Task: estimate the r2SCAN result for a 180° ferroelectric domain wall lying in the (11-20) plane of wurtzite AgI (a-plane (armchair) inversion domain boundary, -3% basal-plane biaxial strain) (remark: not checked against measurements; a lower form on the path isn't counted).
Answer: wall energy 8.2 mJ/m² and barrier for the whole wall to move one step 28.4 mJ/m²

Q: What does LAK on r2SCAN geometries give for a Ga atom (bonded to 4 O; 2.46 Å from the defect) at an O vacancy (charge +2; the missing O was bonded to 1 In, 1 Ga and 1 Zn; nearest metals Zn at 2.0 Å, Ga at 2.5 Å, In at 2.5 Å, Zn at 3.2 Å and Ga at 3.6 Å) in amorphous InGaZnO_x (In/Ga/Zn molar ratio 4/2/3) (remark: such values missed their lab check; a learned potential made the glass)?
A: The quadrupole coupling C_Q of ⁷¹Ga is 19.1 MHz.

Q: What does r2SCAN give for a Zn atom (bonded to 4 O; 3.67 Å from the defect) at an O vacancy holding one H (charge +1; as H on metal; the missing O was bonded to 4 Zn; nearest metals Zn at 2.0 Å, Zn at 2.1 Å, Zn at 2.2 Å, Zn at 2.6 Å and Zn at 3.6 Å) in amorphous In-Zn-O with In:Zn = 1:5 (remark: such values missed their lab check; a learned potential made the glass; includes a lasting rearrangement of the glass; the sign means little, as η is near 1)?
A: The quadrupole coupling C_Q of ⁶⁷Zn is 18.9 MHz and the field-gradient asymmetry η is 0.93.

Task: estimate the PBEsol ΔSCF on r2SCAN+rVV10 geometries result for a C atom (bonded to 3 H and C; 2.5 Å above the adsorbate-free surface's top heavy atom) of intact adsorbed acetone on clean C54-TiSi2(001) slab (θ = 0.64 nm⁻²) (remark: not checked against measurements; the thin slab distorts; the surface is metastable, as it has a lower form).
Answer: core-level C 1s binding-energy shift (relative to C bonded to 3 H and C in gaseous acetone, after adding the adsorbate-free surface's work function) -2.05 eV

Q: What does transition-state theory on rev-vdW-DF2//r2SCAN+rVV10 give for the reaction AlMe2(OiPr) → AlMe(OiPr)* + Me* (AlMe2(OiPr) = isopropoxodimethylaluminium) at a full inhibitor layer of acetic acid (bound by AcOH → C2H3O2* + ½ H2; 6.7 per nm²), less one molecule per cell, on clean (111) surface of copper (10 Pa gas pressure, 1.48 nm² cell) (remark: not checked against measurements; an unconfirmed saddle; the inhibitors move aside, over an unknown barrier; with estimated vibrations)?
A: The log10 of the rate constant of the reaction from the adsorbed state in s⁻¹ (250 °C) is 2.6.

Task: estimate the transition-state theory on RPBE//r2SCAN+rVV10 result for the reaction Al(CH3)3(g) + H* → Al(CH3)2* + CH4(g) (exchange with a surface group; the two bonds swap partners) at a surface Si atom at a step's edge on hydrogen-covered (000-1) face of 4H-SiC with bilayer-high surface steps (surface cell area 2.62 nm²) (remark: not checked against measurements).
Answer: log10 of the rate of crossing the barrier in s⁻¹ (from the gas at 1 Torr, per free site, 1100 °C) -7.3, log10 of the rate of crossing the barrier in s⁻¹ (from the gas at 1 Torr, per free site, 1350 °C) -6.0 and log10 of the rate of crossing the barrier in s⁻¹ (from the gas at 1 Torr, per free site, 1600 °C) -5.1

Q: What does transition-state theory on rev-vdW-DF2//r2SCAN+rVV10 (no better than guessing on published processes) give for the initial uptake of HfCl4 after the inhibitor benzaldehyde (100 Pa; a full layer wherever it stays) on pair of bare Ru(0001) and, as its reference, amorphous HfO2 with 6.7 OH/nm² (p_precursor = 10 Pa) (remark: this method missed its lab check on sticking probabilities; first steps on ideal surfaces, not a film's selectivity; one patch of a glass that a learned potential made; this approach missed its lab check on selectivity; uptake on HfO2 may be too high; uptake on Ru(0001) may be too high)?
A: The log10 of the uptake rate on Ru(0001) over that on HfO2 (150 °C) is -6.7.

Task: estimate the r2SCAN+rVV10 on rescaled rev-vdW-DF2 geometries result for Al-terminated γ-TiAl(110) with one Al atom replaced by Ge at a depth of 5.5 Å (4-atom cell indexing) (remark: the same calculation in rev-vdW-DF2 missed its lab check on pure metals; the slab may have a lower magnetic state).
Answer: substitution energy (Ge taken from solid Ge, Al returned to solid Al) -0.30 eV